DFT results

formula  space group  system  theory  remark  substitution energy [eV]
α-tantalum hemicarbide  No. 164  chromium substituting for tantalum, 1 of 18 replaced  DFT-PBEsol  -  1.4
Mg$_{2}$SeTe  No. 8  indium substituting for magnesium (site 4 of 4), 1 of 16 replaced  DFT-HSE06  -  2.4
Sr$_{6}$In$_{2}$NF  No. 225  gallium substituting for indium, 1 of 8 replaced  DFT-PBEsol  -  0.4
ZrOTe  P4/nmm  Sb substituting for Te, 1 in 8  HSE06+D3(BJ)  doubtful: it includes the strain energy of another functional's geometry  1.7
Ga$_{4}$Al$_{3}$P$_{2}$As$_{5}$  No. 160  iron substituting for gallium (site 3 of 4), 1 of 12 replaced  SCAN+rVV10  doubtful: it includes the strain energy of another functional's geometry  1.6
hexagonal delafossite YCuO$_{2}$  -  bismuth substituting for copper, 1 of 8 replaced  DFT-r2SCAN  -  1.8
CsLiCl2  P4/nmm  Te substituting for Cl (6-fold site), 1 in 16  DFT-HSE06  doubtful: it includes the strain energy of another functional's geometry  3.8
Ti$_{3}$Cu$_{4}$Al$_{2}$  No. 164  cadmium substituting for aluminum, 1 of 8 replaced  DFT-r2SCAN  -  1.1